We ran r2SCAN+rVV10 on a single Ta atom adsorbed at an A-type, square-microfaceted step of Cu(111) (remark: this method missed its lab check on metal adatoms; functionals disagree on its spin; one such structure, met by chance) and found that its adsorption energy from the free atom, once it has entered or rearranged the surface is -6.241 eV.
We ran r2SCAN+rVV10 on a single Ni adatom on bare GaAs(110) (remark: this method missed its lab check on metal adatoms; one such structure, met by chance) and found that its adsorption energy from the free atom, once it has entered or rearranged the surface is -3.718 eV.
When a single Co adatom on the Al(111) surface alloy with 25 at.% Sn in the outermost layer is calculated with r2SCAN+rVV10 (remark: this method missed its lab check on metal adatoms; functionals disagree on its spin; the added element's arrangement is assumed; one such structure, met by chance), the adsorption energy from the free atom, once it has entered or rearranged the surface is -5.592 eV.